Computed values

Within LDA on r2SCAN geometries, the growth-type intrinsic stacking fault (I1) on (0001) in CdS (P6$_3$mc) (in-plane biaxial strain of −2% (negative = compressive)) is found to have a potential energy offset for electrons across the fault, cation-face side minus anion-face side of -0.018 eV.
Within scalar-relativistic MP2, the Ni–Hg pair (neutral atoms, isolated) (lowest state identified, atoms colliding head-on, vs. initial relative kinetic energy) (remark: not checked against measurements; less sure, as one determinant describes the pair poorly) is found to have a turning-point distance for a collision energy of 3 eV of 1.891 Å and a turning-point distance for a collision energy of 10 eV of 1.640 Å.
Within r2SCAN+rVV10, Al/Ta co-substituted anatase TiO$_2$ with 1 Al and 1 Ta on the Ti sublattice per 16 f.u. (lowest-energy atomic arrangement found, Pmm2 after optimization at zero stress, referred to ideal anatase axes a ≤ b) (remark: not checked against measurements) is found to have a unit-cell dimension a of 3.773 Å, a b-axis lattice constant of 3.775 Å, a unit-cell edge length c of 9.537 Å and a volume per formula unit of 33.97 Å³.
The reaction O-H* + Hf(MeCp)2Me(OMe) → O-Hf(MeCp)2Me* + MeOH (Hf(MeCp)2Me(OMe) = methoxo(methyl)bis(methylcyclopentadienyl)hafnium) at a full inhibitor layer of aniline (bound by aniline + OH* → C6H6N* + H2O; 4.2 per nm²) on amorphous HfO$_2$ with 6.7 OH/nm² (1.19 nm² supercell) was studied in ωB97M-V//r2SCAN+rVV10 (remark: not checked against measurements; a surface atom is drawn up, over an unknown barrier; from a constrained structure, not a true saddle; one patch of a glass that a learned potential made), where its apparent activation energy relative to the separated reactants equals 3.01 eV, its barrier height measured from the adsorbed state equals 3.95 eV and its shift of the transition-state energy by the inhibitor, inhibited less uninhibited surface, each at its best site equals 3.76 eV.
the Co–Cd pair (neutral atoms, isolated) (lowest-energy electronic solution found, interaction potential in units of the bare nucleus–nucleus Coulomb energy) was studied in scalar-relativistic r2SCAN (remark: not checked against measurements; r2SCAN's free Co atom has a configuration that isn't the lowest in CCSD(T)), where its φ(r = 1 Å) equals 0.00773, its φ(r = 1.1 Å) equals 0.00552, its φ(r = 1.2 Å) equals 0.00391, its φ(r = 1.3 Å) equals 0.00275, its φ(r = 1.4 Å) equals 0.00194 and its φ(r = 1.5 Å) equals 0.00134.
the aqueous [Ni(CHO$_2$)(H$_2$O)$_5$]⁺ ion (octahedral, triplet, ligand bound by 1 carboxyl O; ligand, in any protonation state: formate) was studied in B3LYP-D4/C-PCM with no outer waters, where its length of the O–H bond to the most positive H atom equals 0.971 Å, its ZPVE equals 386.8 kJ mol⁻¹ and its Ni coordination number equals 6.
BuNH2 adsorbed on hydroxylated α-Al2O3(0001), with 15.3 bridging OH per nm² (adsorbed as the whole molecule, 0.73 per square nanometre) was studied in rev-vdW-DF2//r2SCAN+rVV10 (remark: not checked against measurements), where its adsorption energy, defined as E(adsorbate/surface) − E(surface) − E(free adsorbate) equals -0.70 eV.
Within binary-encounter-Bethe (BEB) theory on Hartree-Fock orbitals with an ωB97M-V threshold, gaseous AlMeI2 (name: diiodo(methyl)aluminium) (remark: not checked against measurements) is found to have a total electron ionization cross section at 10 eV of 0.113 Å², a total electron ionization cross section at 12 eV of 1.41 Å², a total electron ionization cross section at 15 eV of 4.28 Å², a total electron ionization cross section at 20 eV of 8.54 Å², a total electron ionization cross section at 30 eV of 13.3 Å² and a total electron ionization cross section at 50 eV of 16.0 Å².